Calculated properties

hexagonal Nb1 Re1 Se2 Te2 in P-6m2, pressurized to 3 GPa
functional: PBE+D3(BJ)
a-axis length: 3.429 Å
unit-cell edge length c: 12.57 Å
theoretical density: 8.978 g/cm^3
mean nearest-neighbour distance: 2.638 Å
average distance from the Re site to its 6 nearest neighbors: 2.523 Å